LaFe (space group Cmcm)
functional: DFT (PBEsol)
remark: doubtful: it relaxed to a cell whose proportions differ from the given one's by over 8%
D(E) averaged from about 0.2 eV below to about 0.2 eV above EF: 1.069 states/eV per atom
avg. Fermi velocity vF: 2.372 10⁵ m/s
spin polarisation in the vicinity of the Fermi level: -43.25 %
Hill shear modulus: 14.47 GPa
Young's modulus (Voigt–Reuss–Hill average): 39.41 GPa
highest spin magnetic moment among all atomic sites: 1.192 μB

HfSnW2O10 (space group Cm), on the lattice of HfVW2O10
functional: GW (G₀W₀@r²SCAN)
computed direct gap Eg,dir: 1.793 eV

Co2Ir3Al4 (space group Pmmm), spins 120° spiral
functional: DFT-LDA
remark: doubtful
total energy relative to the calculation initialised with parallel magnetic moments: 42.40 meV per Co atom

CrNa2O4Sc (space group P2/m, monoclinic)
functional: SCAN+rVV10
magnetization M: 0.38 μ_B/atom